Simulation summary

Within DFT-HSE06, MgSO4 (anhydrous magnesium sulfate) [No. 82] is found to have a lattice constant c of 7.643 Å, a density of 1.897 g/cm³, a mean distance to the nearest neighbour of 1.536 Å, a shortest distance from O to its first shell of neighbours of 1.458 Å and a longest distance from O to its first shell of neighbours of 1.458 Å. Experimentally, MgSO4 (orthorhombic) has a density of 2.908 g/cm³ (calculated crystallographic density).
intermetallic Zr2AuCd [No. 99] was studied in SevenNet-0 (machine-learned potential), where its lowest optical phonon at the zone centre (negative if imaginary) equals 68.46 cm⁻¹.
Within rVV10, Bi2S2BrI [No. 25] (remark: doubtful: it relaxed to a cell whose proportions differ from the given one's by over 8%) is found to have a mean electron effective mass of 0.18 electron masses.
CaB2Te4 [No. 66] was studied in DFT (LDA), where its formation energy equals -0.21 eV per atom.
Within PBEsol on HSE06 bands + spin-orbit coupling, ScAgSSe [No. 8] (biaxial ε_∥ = -1%, (010) plane) is found to have an electron mobility at 300 K (mean over directions) of 61.15 cm²/(V s), an electron mobility at 300 K (in the strained plane, on average) of 53.75 cm²/(V s), an electron mobility at 300 K (normal to the strained plane) of 75.94 cm²/(V s), a hole mobility at 300 K (mean over directions) of 124.1 cm²/(V s), a hole mobility at 300 K (in the strained plane, on average) of 85.32 cm²/(V s) and a hole mobility at 300 K (normal to the strained plane) of 201.6 cm²/(V s).
intermetallic Ta3Nb4 [No. 139] (biaxial ε_∥ = -0.75%, (110) plane) was studied in DFT-HSE06, where its volume equals 17.8 Å³ per atom.
lanthanum cobalt iridium germanide (LaCoIrGe2) [No. 119] was studied in DFT-HSE06 (remark: without LO-TO splitting), where its highest zone-center phonon frequency equals 272 cm⁻¹.
intermetallic Pd6CuAu2Zn3 [No. 65] (pressurized to 5 GPa) was studied in BLYP, where its density of states within about 0.4 eV of the Fermi level equals 0.263 states/eV per atom.